DFT results

optB86b-vdW on r²SCAN geometries gives W diffusing by the vacancy mechanism in Mo₂N (No. 141) (substituting for Mo, as a complex with a vacant Mo site) (remark: not checked against measurements; the host's order may not be its lowest; the perfect host can distort, which makes this less sure; may not be converged with the cell's size) a solute–vacancy binding enthalpy at 0 K (positive when the pair is bound) of -0.24 eV.
r²SCAN+rVV10 predicts that tricarbonyl(1,3-cyclohexadiene)ruthenium adsorbed on bare Ru(0001) (coverage 0.99 per nm², reacted: split into RuC8H8O2 (on Ru) and CO (on Ru), 1 Ru-C bond opened) (remark: this method missed its lab check; other products may be lower) has a reactive adsorption energy E_ads vs. gas-phase adsorbate (more negative = stronger binding) of -4.82 eV.